DFT results

## Mg$_3$ScBN$_4$ in Cmcm
r2SCAN meta-GGA results
formation energy: -1.23 eV per atom

## AuTaF$_8$ in P-1
r²SCAN+rVV10 results
formation energy: -2.52 eV per atom